Computed values

[HSE] AlZnPS (Cm): calculated energy gap = 3.0 eV
[HSE] Al3Zr2 (P4/m), (110) slab, film thickness 18.7 Å: calculated energy gap = 0.0 eV
[LDA] NaO (Immm), (010) slab, film thickness 14.5 Å: calculated energy gap = 1.4 eV
[N12-SX] IrKSe2 (R-3m), (11-20) slab, film thickness 11.6 Å: calculated energy gap = 1.1 eV